[RPBE//rev-vdW-DF2] adsorbed SiF3 on Si-terminated Mo3Si(110) carrying 14.8 pre-adsorbed F per nm², in-plane cell area 1.35 nm² (remark: the same calculation in rev-vdW-DF2 missed its lab check on clean surfaces; the surface itself rearranges; the layer rearranges into a higher form than its reference, and a lower one may exist; the layer has a lower arrangement that the search missed; may include a further rebuilding of the surface): energy of formation from HF(g), SiH4(g) and H2(g) = -2.38 eV, shift in adsorption energy vs. the clean surface (positive if weaker) = 1.40 eV
[PBE0-D3(BJ) on r²SCAN+rVV10 geometries] amorphous SiO2 with one OH group to six Si (modelled as Si36O75H6), reaction Si-OH + HBr → Si-Br + H2O of one molecule with one Si-OH bond, at one 1.61 Å bond picked as typical, with the attacked Si bonded to 4 O, and the leaving O to 1 H and 1 Si at an angle of 120° to the bond (remark: barely checked against measurements; the glass is a bond-switching model; probably about 0.2 eV too low, to judge by coupled cluster on molecules; leaves out any barrier to the bond's final parting): ETS (vs. free gas + empty glass) = 0.96 eV, barrier to reaction from the molecule's energetically most favourable state beside the bond = 0.13 eV